Simulation summary

[a mean-field microkinetic model on rev-vdW-DF2 (worse than guessing on published processes)] thermal ALD of Ir on Ir(211) from Ir(CH2CHCHCH2)Cp, then CH3OH, doses: 10 Pa for 2 s then 100 Pa for 10 s, with 5 s purges (remark: this model missed its lab check; every site acts as a step edge in the model; the precursor already loosens a ligand as it lands; the model has no sink for the precursor's carbon, so any that stays limits growth; no growth of Ir, with solid C favoured; that may be false, as this functional puts deposition too far uphill; not yet steady): net Ir growth per cycle (100 °C) = 0.13 atoms/nm²